{"formula": "clean rutile-SnO₂(110) slab", "case": "surface Sn atom (bonded to 5 O, and to O of the adsorbate; 1.5 Å below the adsorbate-free surface's top heavy atom; one of 2 alike) beside reacted hexafluoroacetylacetone (enol) (split into C5HF6O2 (on Sn) and H (on O)), coverage 0.78 × 10¹⁴ cm⁻²", "xc": "HSE06 ΔSCF on r2SCAN+rVV10 geometries", "remark": "its lab check passed, but had no case like this; its calibration, in a metal, may not carry over; other products may be lower", "core-level Sn 3d5/2 binding energy (from the vacuum level of the adsorbate-free surface, calibrated to one measured line) [eV]": 493.51}
{"formula": "bare monoclinic HfO2(-111)", "case": "Sn atom (bonded to 4 N, and to 2 O of the surface) of intact adsorbed Sn(NMe2)4, coverage 0.76 per nm²", "xc": "PBEsol ΔSCF on r2SCAN+rVV10 geometries", "remark": "its lab check passed, but had no case like this; its calibration, in a metal, may not carry over", "core-level Sn 3d5/2 binding energy (from the vacuum level of the adsorbate-free surface, calibrated to one measured line) [eV]": 490.89}